r2SCAN+rVV10 gives Al1 Cu1 S1 Se1 (Cc) a K_0 of 83 GPa. r2SCAN+U gives Cr1 Er1 O6 Te1 (P-31c) a K_0 of 169 GPa. DFT-r2SCAN gives Li1 Ni5 (C2/m) a K_0 of 168 GPa. DFT-r2SCAN predicts that Cu2 Ga4 Li1 (P4/mmm) has a K_0 of 83 GPa. r2SCAN+U predicts that O4 W1 Y1 (Cmmm) has a K_0 of 195 GPa. DFT-r2SCAN predicts that MoPd7 (C2/m) has a K_0 of 204 GPa. DFT-r2SCAN gives Ba2Ag3Hg2 (Cmcm) a K_0 of 38 GPa. r2SCAN+rVV10 predicts that C1 La4 O3 (Cmmm) has a K_0 of 127 GPa. DFT-r2SCAN predicts that PrSi (praseodymium monosilicide) (Pnma) has a K_0 of 79 GPa. DFT-r2SCAN predicts that C2 Sn1 Ta4 (Cmcm) has a K_0 of 229 GPa. r2SCAN+U+rVV10 predicts that Cl1 Cu1 O2 Sr2 (R-3m) has a K_0 of 59 GPa. r2SCAN+rVV10 gives GaSI (I41/a) a K_0 of 13 GPa.